First-principles data

With r²SCAN, we obtain for AlHf2Si3 (Amm2, orthorhombic) a density ρ of 7.86 g/cm^3, an energy relative to competing phases of 13 meV per atom, an E_coh per atom of 5.61 eV per atom and a DOS at E_F of 0.24 per eV per atom. With HSE06, we obtain for TaTi4Cu3O12 (P63/mcm, hexagonal) a computed energy gap of 2.40 eV. Calculations on Cd3Cs2Te4 (Ibam, orthorhombic) with HSE06 yield a computed E_g (direct) of 2.49 eV and a computed E_g (with SOC) of 2.24 eV. In experiments on it, the band gap is 2.45 eV (direct). Calculations on ordered Hf0.5Zr0.5I4 (P2/c, monoclinic) with HSE06 yield a computed E_g (direct) of 2.82 eV and a computed E_g (with SOC) of 2.47 eV. Calculations on Co3SeS5 (P21, monoclinic) with r²SCAN yield a shear modulus of 61 GPa and a Young's modulus (Y) of 155 GPa. With HSE06, we obtain for HfTa2O3(PO4)2F2 (P21) a computed energy gap of 4.43 eV. Calculations on the (110) surface of GaAlN2 (Pmc21) with r²SCAN yield a surface energy of 2.13 J/m2. With r²SCAN, we obtain for Mo4Nb2Ti10N15 (I4/mmm, tetragonal) (slab: large) an adsorption energy E_ads of H at the r2SCAN level of -0.54 eV, an adsorption energy E_ads of N at the r2SCAN level of -1.50 eV and a difference in adsorption energies (H minus N) at the r²SCAN level of 0.97 eV. Calculations on the (211) surface plane of NbCoO4 (I41md, tetragonal) (spin-restricted) with r²SCAN (remark: may be polar) yield a surface energy of 1.57 J/m2. Calculations on Y2HfO5 (C2/c) with HSE06 yield an enthalpy of formation of -3.65 eV per atom. With r²SCAN, we obtain for RhAcSi3 (P4/nmm, tetragonal) a net spin moment of 0.00 μ_B/atom. Calculations on Nb3Ru2O10 (Pna21, orthorhombic) with r²SCAN yield a V/N of 11.3 Å³/atom.